crystal; symmetry; method; remark; result
LuAgO; P4/nmm; DFT-HSE06; -; calculated band gap 0.0 eV
ZnYPd2; P4/mmm, #123; HSEsol; without LO-TO splitting; highest zone-center phonon 223 cm⁻¹